Calculated properties

B2GP-PLYP-D3(BJ)//ωB97X-D3(BJ) run on gas-phase dissociative ionization e⁻ + WCl5(NHMe) → WCl4(NHMe)⁺ + Cl + 2 e⁻ (remark: not checked against measurements) finished: thermodynamic energy threshold E_thr at 0 K = 10.20 eV
r2SCAN on r2SCAN+rVV10 geometries run on Si(100)-(2×1), with one H on each dimer atom, C atom (in CHF2; bonded to H and 2 F, and to Si of the surface) of reacted CF2 (turned into CHF2 (with H from the slab, on Si)), coverage 0.85 per nm² (remark: other products may be lower) finished: atoms-in-molecules (AIM) charge on C in the ground state = 0.59 e, Bader atomic charge q(C) in the core-hole final state, hole charge counted = -0.01 e, ΔN_Bader of the adsorbate (core-hole state minus ground state, overestimates charge transfer) = 0.33
PBE0-D3(BJ)//ωB97X-D3(BJ) run on gas-phase dissociative ionization e⁻ + Mo(O)EtCl → MoEtCl + O⁺ + 2 e⁻ (remark: not checked against measurements; a ground state's spin is unsure) finished: thermodynamic energy threshold E_thr at 0 K = 19.82 eV
r2SCAN run on amorphous InGaZnO4 with a low mass density of 4.75 g cm⁻³, O atom (bonded to 2 In and 1 Ga; 3.90 Å from the defect) at an O vacancy (charge +2; the missing O was bonded to 3 In; nearest metals In at 2.4 Å, In at 2.6 Å, In at 2.9 Å, Zn at 3.1 Å and In at 4.0 Å) (remark: such values missed their lab check; a learned potential made the glass) finished: ¹⁷O C_Q = 4.13 MHz, electric field gradient asymmetry parameter = 0.15
r2SCAN+rVV10 run on Sb-for-S substitution in a freestanding 1T-phase SnS2 monolayer (remark: a lower bound, as the guest's own compounds aren't counted; not checked against measurements) finished: Sn-rich formation energy for charge state q = 0, with antimony supplied from solid Sb = 1.72 eV, S-rich formation energy for charge state q = 0, with antimony supplied from solid Sb = 2.41 eV
ωB97M-V//ωB97X-D3(BJ) run on gas-phase dissociation n-C3F7OCH3⁻ (in loosely held pieces) → n-C3F7 + OCH3⁻, parent molecule: heptafluoropropyl methyl ether (remark: not checked against measurements) finished: dissociation energy at 0 K = 3.52 eV
CCSD(T)//ωB97X-D3(BJ) run on the gas-phase dissociative ionization e⁻ + BMe(NMe3) → B(NMe3)⁺ + CH3 + 2 e⁻ (remark: not checked against measurements) finished: thermodynamic energy threshold E_thr at 0 K = 8.64 eV
ωB97M-V/C-PCM//B3LYP-D4 with no outer waters and a literature proton hydration energy run on [Fe(C6H4O2)(H2O)4]⁺/⁰ couple in water, ligand, in any protonation state: catecholate (remark: the same calculation in ωB97M-V/SMD missed its lab check; a ligand is largely a radical, so the oxidation state is only formal) finished: E⁰ vs. standard hydrogen electrode = 0.16 V
ωB97M-V//ωB97X-D3(BJ) run on NbH2⁻ + O dissociation channel of isolated Nb(O)H2⁻ (remark: not checked against measurements) finished: dissociation energy at 0 K = 8.23 eV
harmonic transition-state theory on r2SCAN+rVV10//rev-vdW-DF2 run on the reaction MoF6* → MoF5* + F* on Mo(110) precovered with 14.3 Zn per nm², 1.12 nm² cell (remark: the same calculation in rev-vdW-DF2 missed its lab check on clean surfaces' barriers; DFT didn't follow the whole path; may be too fast, as any rise to the separated fragments isn't counted) finished: log10 of the forward rate constant in s⁻¹ at 200 °C = 3.5, log10 of the forward rate constant in s⁻¹ at 300 °C = 5.0, log10 of the forward rate constant in s⁻¹ at 400 °C = 6.0, log10 of the reactive uptake coefficient per gas-surface collision at T = 300 °C = 0.0
HSE06 ΔSCF on r2SCAN geometries run on w-AlN, Ga–H complex (Ga(Al)–H(i)), charge -1, atom: Al with 1 H at 1.75 Å and 4 N at 1.91 to 1.98 Å, 1.7 Å from the defect (remark: such values missed their lab check, which had only other elements) finished: Al 2p core-level shift relative to the perfect crystal = -0.72 eV
ωB97M-V//ωB97X-D3(BJ) run on gas-phase dissociative electron attachment e⁻ + SiH(OEt)2 → Si(OEt)2⁻ + H (remark: not checked against measurements) finished: thermodynamic energy threshold E_thr at 0 K = 1.87 eV
r2SCAN-D4//PBE0-D3(BJ) run on gas-phase reaction In(nBu)Cl2 → InHCl2 + C4H8, C4H8: 1-butene (remark: not checked against measurements) finished: ΔH^‡(298 K), single step = 176.4 kJ mol⁻¹
r2SCAN on r2SCAN+rVV10 geometries run on amorphous SiOCN (hydrogen content 11 at.%, cell composition Si40O40N18C10H14), one H2 molecule (remark: not checked against measurements; the glass is a bond-switching model) finished: median lowest-site insertion energy E_ins (5 cells, free-gas reference, negative = bound) = -0.05 eV
B2GP-PLYP-D3(BJ)//ωB97X-D3(BJ) run on gas-phase dissociative electron attachment e⁻ + AlHEt2 → AlEt2⁻ + H (remark: not checked against measurements) finished: thermodynamic energy threshold E_thr at 0 K = 2.61 eV
r2SCAN+rVV10 run on a free-standing (111) film of 8 cation layers cut from rhombohedral (R3) HfO2, indexed on a 5.1 × 5.1 × 5.1 Å cell, bare, faces named by its polarization as cut (remark: not checked against measurements; the film left that phase as it relaxed, and what it became depends on the search) finished: d_1,2 (cation layers numbered from the P+ surface) = 2.973 Å, d_2,3 (cation layers numbered from the P+ surface) = 2.986 Å, d_3,4 (cation layers numbered from the P+ surface) = 2.986 Å, d_4,5 (cation layers numbered from the P+ surface) = 2.987 Å, d_5,6 (cation layers numbered from the P+ surface) = 2.987 Å, d_6,7 (cation layers numbered from the P+ surface) = 2.987 Å
HSE06 run on zinc-blende SiGe, native Si interstitial, an ordered alloy, charge +1, spin 1/2, about C1 symmetry, nucleus: Si with 1 Si at 2.34 Å and 3 Ge at 2.40 to 2.41 Å, 3.39 Å from the atom with the most spin (remark: this charge is never the stable one; sensitive to the k-mesh) finished: Voronoi spin population of the atom = 0.026 electrons, l = 0 projected spin population in the atom's PAW sphere = 0.003 electrons, atomic p spin population ρ_p (PAW sphere) = 0.001 electrons, d-orbital spin population in the atom's PAW sphere = 0.003 electrons
HSE06 ΔSCF on r2SCAN+rVV10 geometries run on Si3N4 (amorphous, 4.3 NH2 + 4.3 NH per nm²), C atom (in C5HF6O2, which has no bond to the surface; bonded to 3 F and C; one of 2 alike) of reacted hexafluoroacetylacetone (enol) (split into C5HF6O2 (with no bond to the surface) and H (on N)), θ = 0.86 nm⁻² (remark: not checked against measurements; one small patch, and a learned potential made the glass; the surface is metastable, as it has a lower form; other products may be lower) finished: chemical shift of the carbon 1s binding energy relative to carbon bound to 3 F and C in Hhfac vapour, with its heavy neighbours 1.32, 1.34, 1.35 and 1.54 Å away = -2.68 eV
unimolecular rate theory on CCSD(T)//PBE0-D3(BJ) run on gaseous Al(CH3CH(CH2)CH3)2Br, N2 bath gas at 100 Pa, reactant at 10 Pa (remark: the same calculation in ωB97M-V missed its lab check on main-group rates) finished: log10 of the total unimolecular decomposition rate constant in s⁻¹ at 100 °C, one-step channels = -3.8, log10 of the total unimolecular decomposition rate constant in s⁻¹ at 200 °C, one-step channels = -0.3, log10 of the total unimolecular decomposition rate constant in s⁻¹ at 300 °C, one-step channels = 2.1, log10 of the total unimolecular decomposition rate constant in s⁻¹ at 400 °C, one-step channels = 3.7, temperature at which the total single-step unimolecular decomposition rate constant reaches 0.01 s⁻¹ = 145 °C
ωB97M-V/SMD//B3LYP-D4 with no outer waters run on [MnCl3(OH)]²⁻(aq), tetrahedral, sextet finished: Wiberg index for the manganese–chlorine bond = 0.30, WBO(Mn–OH) = 0.32
harmonic transition-state theory on RPBE//rev-vdW-DF2 run on reaction Cu(CH3N(CH3)CH2C(CH3)O)(dmap)* → Cu(dmap)* + CH3N(CH3)CH2C(CH3)O* on Al-terminated θ-CuAl2(001), dmap: 1-dimethylamino-2-propoxide (remark: an earlier saddle may be higher) finished: 300 °C reverse rate constant per site at unit coverages, log10(k/s⁻¹) = -1.6
ωB97X-D3(BJ) run on gaseous Al(NH2NH)(CH3)Cl finished: dipole moment = 3.46 D
LAK on r2SCAN geometries run on amorphous In-Ga-Zn oxide (In:Ga:Zn = 2:1:2), O atom (bonded to 2 In, 1 Ga and 1 Zn at 1.90 to 2.36 Å), defect-free, quenched sample 3 (remark: such values missed their lab check; a learned potential made the glass) finished: ¹⁷O C_Q = -3.63 MHz
r2SCAN run on Pca2_1 Hf0.5Zr0.5O2:(Al,Sc) with 3.12% Al and 3.12% Sc on the cation sublattice and 1.56% charge-compensating V_O on the O sublattice, mechanically free, single Hf15Zr15AlScO63 SQS, monodomain, long axis as 1, polarization as 3, sign of P taken from the fluorite reference (remark: not checked against measurements) finished: piezoelectric coefficient d33 = -1.7 pm/V, piezoelectric coefficient d31 = -4.9 pm/V, piezoelectric coefficient d32 = -2.0 pm/V, piezoelectric coefficient d15 = -3.9 pm/V, piezoelectric coefficient d24 = 8.5 pm/V, effective piezoelectric coefficient d33,f of a clamped film along c = -3.51 pm/V